DFT results

monoclinic CoC2O4·2H2O in C2/c
functional: r²SCAN+U+rVV10
mean Bader charge (Co): 1.47 e
mean Bader charge (H): 0.64 e
mean Bader charge (C): 1.74 e
mean Bader charge (O): -1.25 e

LaGaGe2 in P-3m1
functional: r2SCAN
mean Bader charge (La): 1.47 e
mean Bader charge (Ga): 0.23 e
mean Bader charge (Ge): -0.85 e

triclinic C12H24Cl2CuMn2N4O8 in P-1
functional: r²SCAN+rVV10
mean Bader charge (N): -1.15 e
mean Bader charge (H): 0.18 e
mean Bader charge (Cu): 1.05 e
mean Bader charge (Mn): 1.49 e
mean Bader charge (C): 0.68 e
mean Bader charge (O): -1.29 e

triclinic Zr6MgN in P-1
functional: r2SCAN
mean Bader charge (Mg): 1.29 e
mean Bader charge (Zr): 0.12 e
mean Bader charge (N): -2.02 e

tetragonal AlNaTe2 in I4/mcm
functional: r²SCAN+rVV10
mean Bader charge (Na): 0.87 e
mean Bader charge (Al): 1.99 e
mean Bader charge (Te): -1.43 e

monoclinic ZnCuBaP2 in C2/m
functional: r2SCAN
mean Bader charge (Ba): 1.33 e
mean Bader charge (Cu): 0.28 e
mean Bader charge (Zn): 0.54 e
mean Bader charge (P): -1.07 e

ScTaRu2 in P4/mmm
functional: r2SCAN
mean Bader charge (Sc): 1.54 e
mean Bader charge (Ta): 1.15 e
mean Bader charge (Ru): -1.35 e

BaS3 in P21212
functional: r²SCAN+rVV10
mean Bader charge (Ba): 1.52 e
mean Bader charge (S): -0.51 e

tetragonal RuNi2MgC in P4/mmm
functional: r2SCAN
mean Bader charge (Mg): 1.60 e
mean Bader charge (Ni): -0.05 e
mean Bader charge (Ru): -0.42 e
mean Bader charge (C): -1.08 e

ScFe4B4 in P21/m
functional: r2SCAN
mean Bader charge (Sc): 1.65 e
mean Bader charge (Fe): 0.22 e
mean Bader charge (B): -0.64 e

tetragonal CoFeScB2 in I-4m2
functional: r2SCAN
mean Bader charge (Sc): 1.65 e
mean Bader charge (Fe): 0.21 e
mean Bader charge (Co): -0.21 e
mean Bader charge (B): -0.83 e

tetragonal Ni4Fe5 in I4/mmm
functional: r2SCAN
mean Bader charge (Fe): 0.23 e
mean Bader charge (Ni): -0.28 e